Compound & Symmetry & Case & Theory & Result \\
\hline
HfTi$_{2}$CN$_{2}$ & Imm2, #44 & (010) slab, 6.5 Å thick film & PET-OMat-S (machine-learned potential) & surface energy 1.3 J/m² \\
Ga3AlAs4 & Pm & - & GFN1-xTB (tight binding) & volume 23 Å³ per atom \\